{"compound": "Mo-Co-Cu compound Mo3Co2Cu3", "space_group": "P-62m, hexagonal", "method": "MS1", "N(E) within ~0.2 eV of E_F [states/eV per atom]": 0.956}
{"compound": "Pd-Ni-Sn compound Pd2NiSn", "space_group": "P4/mmm, tetragonal", "method": "RPA@PBEsol", "remark": "doubtful: it includes the strain energy of another functional's geometry", "ΔH_f [eV atom⁻¹]": -0.43}